Simulation summary

borophosphosilicate glass with three B and two P to 14 Si (modelled as Si28B6P4O75), reaction Si-O + H2S → Si-SH + H-O of one molecule with one Si-O bond, at one 1.6 Å bond picked for a low product, with the attacked Si bonded to 4 O, and the leaving O to 1 B and 1 Si at an angle of 140° to the bond; rev-vdW-DF2 on r2SCAN+rVV10 geometries (remark: not checked against measurements; the glass is a bond-switching model); energy of the pre-reaction complex relative to the gas-phase molecule and the bare glass -0.30 eV
GeSe₂ in the amorphous state, reaction Ge-Se + HBr → Ge-Br + H-Se of one molecule with one Ge-Se bond, at one 2.36 Å bond picked as typical, with the attacked Ge bonded to 4 Se, and the leaving Se to 2 Ge at an angle of 102° to the bond; r2SCAN on r2SCAN+rVV10 geometries (remark: not checked against measurements; a learned potential made the glass); energy of the pre-reaction complex relative to the gas-phase molecule and the bare glass 0.94 eV
amorphous hydrogenated silicon carbide (a-SiC:H) containing 42 at.% hydrogen (Si₄₀C₄₄H₆₀ model), reaction Si-C + H2S → Si-SH + H-C of one molecule with one Si-C bond, at one 1.9 Å bond picked for a low transition state, with the attacked Si bonded to 4 C, and the leaving C to 4 Si at angles of 84°, 104° and 136° to the bond; rev-vdW-DF2 on r2SCAN+rVV10 geometries (remark: not checked against measurements; the glass is a bond-switching model); energy of the pre-reaction complex relative to the gas-phase molecule and the bare glass 0.06 eV